{"compound": "m-hafnia", "system": "Ti_Hf-Lu_Hf associate, charge +1, spin 1, about C1 symmetry, nucleus: O with 1 Ti at 2.08 Å and 2 Hf at 2.23 to 2.27 Å, with the most spin", "method": "DD-PBE0 on HSE06 geometries", "¹⁷O A_iso [MHz]": -22.9, "anisotropic ¹⁷O hyperfine coupling constant b (A∥ = a + 2b) [MHz]": -60.3, "¹⁷O quadrupole coupling constant [MHz]": -13.5, "spin density integrated over the atom's Voronoi cell [electrons]": 0.811}
{"compound": "Ru_3/Si(100)-p(2×2), clean, asymmetric dimers", "system": "putative ground state, reactive adsorption included", "method": "DFT-PBEsol", "remark": "the same calculation in r2SCAN+rVV10 missed its lab check; an atom lies within the surface; the lowest form lies wholly beneath the top layer; it reacts with the surface, and a lower structure may well be missing", "average adatom–adatom binding energy per atom of the cluster, isolated-adatom reference (positive = attractive) [eV]": -0.82, "formation energy per atom relative to the bulk metal [eV]": -0.23}
{"compound": "OH-terminated α-Al2O3(0001) with 15.3 bridging OH nm⁻²", "system": "band of the Mo-F stretch of F bonded to Mo (the lower in wavenumber of 2 such; one mode per cell) at the reacting site after the step O-H* + MoF6 → O-MoF5* + HF, 1.4 nm² supercell", "method": "rev-vdW-DF2", "remark": "the product may have lower forms", "average length of the stretching bonds [angstrom]": 1.906}
{"compound": "amorphous Ru50Zr50 with one Ru atom replaced by Pd", "system": "averaged over sites", "method": "RPBE on r²SCAN geometries", "remark": "not checked against measurements; a learned potential made the glass", "E_f of the substitutional defect relative to bulk Pd and bulk Ru [eV]": -0.59}